Simulation summary

PET-OMat-S (machine-learned potential) run on Nb2CN (P-3m1), +2% biaxial strain in the (0001) plane, other dimensions held finished: energy relative to the unstrained cell = 18.19 meV/atom, mean in-plane stress, positive in tension = 12.37 GPa
PET-OMat-S (machine-learned potential) run on CoWP (Pnma), +2.4% biaxial strain in the (001) plane, other dimensions held finished: energy relative to the unstrained cell = 23.05 meV/atom, mean in-plane stress, positive in tension = 11.92 GPa
PET-OMat-S (machine-learned potential) run on SnGe2O6 (C2), (001)-plane biaxial strain: +2.4% finished: energy relative to the unstrained cell = 2.821 meV/atom, mean in-plane stress, positive in tension = 1.147 GPa
vdW-DF-cx run on CrWS2Se2 (P3m1), (0001)-plane biaxial strain: -3% finished: energy relative to the unstrained cell = 27.40 meV/atom, mean in-plane stress, positive in tension = -8.460 GPa
SevenNet-0 (machine-learned potential) run on VPtNi intermetallic (C2/c), (001)-plane biaxial strain: +2.4%, cell clamped out of plane finished: energy relative to the unstrained cell = 20.52 meV/atom, mean in-plane stress, positive in tension = 9.867 GPa
r²SCAN run on SnGe (tin germanide) (Imm2), (010)-plane biaxial strain: +2%, cell clamped out of plane finished: energy relative to the unstrained cell = 8.499 meV/atom, mean in-plane stress, positive in tension = 2.249 GPa
PBEsol run on GeSi2N4 (P21/m), +2% [010] uniaxial strain (remark: doubtful) finished: energy relative to the unstrained cell = 5.863 meV/atom
PBE run on InGa2AlO6 (R3), +0.5% biaxial strain in the (0001) plane finished: energy relative to the unstrained cell = 0.589 meV/atom, mean in-plane stress, positive in tension = 2.044 GPa
PET-OMat-S+D3(BJ) (machine-learned potential) run on quartz (SiO2) (P3221), (0001)-plane biaxial strain: +1.6%, cell clamped out of plane finished: energy relative to the unstrained cell = 1.977 meV/atom, mean in-plane stress, positive in tension = 1.556 GPa
PBEsol run on Sr3HfTiO7 (I4mm), +1.5% uniaxial strain along [001] finished: energy relative to the unstrained cell = 2.073 meV/atom, uniaxial stress, positive in tension = 3.373 GPa
PBE run on InGaAlN3 (indium gallium aluminum nitride) (P3m1), (0001)-plane biaxial strain: -0.75% finished: energy relative to the unstrained cell = 1.778 meV/atom, mean in-plane stress, positive in tension = -2.577 GPa
PBE run on Zn3Cd3Se2Te4 (P3m1), [1-100] axis strained by +3%, remaining dimensions unchanged finished: energy relative to the unstrained cell = 5.196 meV/atom, uniaxial stress, positive in tension = 1.871 GPa
PET-MAD-S 1.6 (machine-learned potential) run on Ta5TiC6 (tantalum titanium carbide) (Cmmm), -1.5% [100] uniaxial strain finished: energy relative to the unstrained cell = 4.800 meV/atom, uniaxial stress, positive in tension = -9.626 GPa
PBEsol run on Ca2RuO4 (calcium ruthenium oxide) (Cmce), (001)-plane biaxial strain: -1% (remark: doubtful) finished: energy relative to the unstrained cell = 1.923 meV/atom, mean in-plane stress, positive in tension = -2.276 GPa
MACE-MPA-0 (machine-learned potential) run on CrTiCN (Pmmm), +1.5% shear strain between [010] and [001] finished: energy relative to the unstrained cell = 0.635 meV/atom, shear stress = 1.512 GPa
PBEsol run on InGa2N3 (indium gallium nitride) (I-4m2), (001)-plane biaxial strain: -2% finished: energy relative to the unstrained cell = 7.093 meV/atom, mean in-plane stress, positive in tension = -4.505 GPa
rigid-ion Morse (force field) run on Ba2ZrTiO6 (barium zirconium titanium oxide) (P4mm), (001)-plane biaxial strain: +1.5% (remark: doubtful) finished: energy relative to the unstrained cell = 6.143 meV/atom, mean in-plane stress, positive in tension = 4.620 GPa
PBEsol run on AlGa3N2P2 (Cmm2), (001)-plane biaxial strain: +3.6% finished: energy relative to the unstrained cell = 20.23 meV/atom, mean in-plane stress, positive in tension = 5.757 GPa
SevenNet-l3i5 (machine-learned potential) run on NaCrN2 (sodium chromium nitride) (I-42d), (001)-plane biaxial strain: -1.6% finished: energy relative to the unstrained cell = 1.566 meV/atom, mean in-plane stress, positive in tension = -1.169 GPa
PBEsol run on NbFeCoSi (niobium iron cobalt silicide) (F-43m), [110] axis strained by +3%, remaining dimensions unchanged (remark: doubtful) finished: energy relative to the unstrained cell = 11.03 meV/atom
PW91 run on Si7C (P3m1), -0.8% uniaxial strain along [11-20] (remark: doubtful: it includes the strain energy of another functional's geometry) finished: energy relative to the unstrained cell = 0.645 meV/atom
PBEsol run on beta-Si3N4 (P63/m), (10-10)-plane biaxial strain: +2% (remark: doubtful) finished: energy relative to the unstrained cell = 11.83 meV/atom
GFN1-xTB (tight binding) run on Co4NiSi10 (cobalt nickel silicide) (C2/m), -0.8% [001] uniaxial strain finished: energy relative to the unstrained cell = 0.238 meV/atom, uniaxial stress, positive in tension = -0.710 GPa
PBE run on LaYNb2O8 (lanthanum yttrium niobium oxide) (C2), applied [100]–[010] shear of +2.25% finished: energy relative to the unstrained cell = 0.648 meV/atom, shear stress = 0.664 GPa